We ran TPSS on WN (tungsten nitride) in P63/mmc (remark: doubtful: it includes the strain energy of another functional's geometry) and found that its total-energy difference E − E_I4/mmm is -191.8 meV per atom.
We ran WC on dhcp Pd (remark: doubtful: it includes the strain energy of another functional's geometry) and found that its total-energy difference E − E_I4/mmm is -28.98 meV per atom.
We ran DFT-LDA on LiCl (lithium chloride) in Pm-3m and found that its total-energy difference E − E_I4/mmm is 207.2 meV per atom.
When CaC2-II is calculated with DFT (PBEsol), the total-energy difference E − E_I4/mmm is -5.13 meV per atom.
We ran DFT (PBE) on Nb2O5 (niobium oxide) in Pmmn and found that its total-energy difference E − E_I4/mmm is -111.5 meV per atom.
When H in Cmmm is calculated with r2SCAN meta-GGA (remark: doubtful: it includes the strain energy of another functional's geometry), the total-energy difference E − E_I4/mmm is 5.68 meV per atom.
When VO2 (vanadium oxide) in Imma is calculated with SevenNet-l3i5 (machine-learned potential), the total-energy difference E − E_I4/mmm is -28.18 meV per atom.
We ran PBE+U on Bi4Ti3O12 (bismuth titanium oxide) in C2/m (remark: doubtful: it includes the strain energy of another functional's geometry) and found that its total-energy difference E − E_I4/mmm is -27.58 meV per atom.
When alpha-quartz SiO2 is calculated with optB88-vdW (remark: doubtful: it includes the strain energy of another functional's geometry), the total-energy difference E − E_I4/mmm is -49.99 meV per atom.
We ran WC on HgI (mercury iodide) in F-43m (remark: doubtful: it includes the strain energy of another functional's geometry) and found that its total-energy difference E − E_I4/mmm is 313.7 meV per atom.
When BaC2 (barium carbide) in R-3m is calculated with PET-OMAD-S (machine-learned potential), the total-energy difference E − E_I4/mmm is 22.22 meV per atom.
We ran MACE-MPA-0 (machine-learned potential) on dhcp Co in P63/mmc and found that its total-energy difference E − E_I4/mmm is -80.57 meV per atom.